Simulation summary

An isolated sheet of Zr₃TaSe₈ (zirconium tantalum selenide) (R-3m, rhombohedral) (1L nanosheet) was studied in r²SCAN+D3(BJ), where its average nearest-neighbor distance ⟨d_NN⟩ equals 2.638 Å, its height difference Δz between the highest and lowest atoms equals 3.217 Å and its cell length a equals 7.419 Å.
Within HISS, the (010) surface of Ta2SnO6 (C2/m) (7.7 Å film) is found to have a computed energy gap of 4.06 eV.
AlB2-type niobium diboride was studied in PBEsol+DMFT, where its long-time d-shell moment in the paramagnet (maximum over sites) equals 0.036 μB and its maximum short-time (τ = 0) d-shell moment equals 1.678 μB.
Within PBEsol, a neutral Si vacancy in U4Re7Si6 (Im-3m) (34-atom cell) is found to have a near-Fermi-level density of states (DOS, window half-width ≈ 0.4 eV) of 1.002 states/eV per atom.
Zr substituting for Hf (site 1 of 2) in Hf2TiN3 (P21/m) (25% Zr) was studied in r2SCAN, where its near-Fermi-level density of states (DOS, window half-width ≈ 0.4 eV) equals 0.354 states/eV per atom.
C1 Hf8 N7 (P2/m, monoclinic) was studied in r²SCAN+D3(BJ)+SOC, where its near-Fermi-level density of states (DOS, window half-width ≈ 0.4 eV) equals 0.213 states/eV per atom.
A neutral Tl self-interstitial (Tlᵢ) in Na₂AgTlF₆ (sodium silver thallium fluoride) (R3, rhombohedral) (30-site supercell) was studied in HSE06 (remark: doubtful), where its net spin magnetisation per cell equals 1 μB and its maximum local spin moment equals 0.436 μB.
Within PBEsol, W6Si3CN2 (P2) is found to have a longitudinal wave velocity of the polycrystalline aggregate of 5.464 km s⁻¹, a S-wave velocity of the polycrystalline material of 2.648 km s⁻¹ and a Debye temperature Θ_D from the average sound velocity of 379.1 K.
HfZrSSe3 (P3m1) was studied in r²SCAN+D3(BJ), where its cell length a equals 3.738 Å and its c-axis lattice parameter equals 24.45 Å.
Within WC, HgZn₂S₃ (mercury zinc sulfide) (Pmm2, orthorhombic) (remark: doubtful: it includes the strain energy of another functional's geometry) is found to have a ΔE_f of -0.58 eV/atom.
A neutral As vacancy (site 4 of 6) in Al7PAs6 (R3m) (42-atom cell) was studied in r2SCAN, where its average outward breathing displacement of the defect's nearest neighbours equals -0.244 Å and its greatest distance moved by any host atom equals 0.312 Å.
A substitutional Se impurity at the Ru site (Se(Ru)) in Ca₂Ru₂O₇ (calcium ruthenium oxide) (I4₁/amd, tetragonal) (substitution level 1/8) was studied in r2SCAN, where its cell length a equals 7.167 Å, its c-axis lattice parameter equals 10.15 Å, its doped-site bond distance d_avg, averaged over the 6 nearest neighbours equals 1.838 Å and its volume change per atom equals -0.677 %.
Within r²SCAN+rVV10, a substitutional Cr impurity at the Si site (Cr(Si)) in silver orthosilicate (P4₂/n, tetragonal) (substitution level 1/4) is found to have a substitutional energy of 3.01 eV.
Th2Al2C3 (Pnnm) was studied in r2SCAN, where its cell length a equals 5.434 Å, its cell length b equals 11.59 Å, its c-axis lattice parameter equals 3.510 Å, its mass per unit volume equals 8.321 g/cm³, its average nearest-neighbor distance ⟨d_NN⟩ equals 2.189 Å and its smallest interatomic separation equals 1.973 Å.
Al2 As1 B2 P3 (11-20) (P3m1, trigonal) (5.3 Å thin film) was studied in HSE06, where its ionisation energy equals 5.32 eV.
Within r2SCAN, a substitutional Zn impurity at the In site (Zn(In)) (site 2 of 5) in In₅Al₂P₇ (indium aluminum phosphide) (P1, triclinic) (substitution level 1/10) is found to have a substitutional energy of 0.85 eV.